DD-PBE0 on HSE06 geometries gives a nearest-neighbor As(N)–H(i) pair in gallium nitride (charge 0, spin 1/2, about Cs symmetry, nucleus: H with 1 N at 1.06 Å and 1 Ga at 1.82 Å, part of the defect, 1.82 Å from the atom with the most spin) (remark: this charge is never the stable one) a ¹H isotropic hyperfine coupling constant of -42.2 MHz, an axial component b of the ¹H hyperfine tensor (with A∥ = a + 2b) of 37.9 MHz and a spin-up minus spin-down electron count in the atom's Voronoi cell of 0.232 electrons.